DFT-HSE06 run on rutile GeO2 (P42/mnm), Zn on Ge's site, net spin 1 μB at charge -1 and 0 μB at charge -2 finished: ε(-/2-) − Ev = 0.99 eV, Ec − ε(-/2-) = 2.78 eV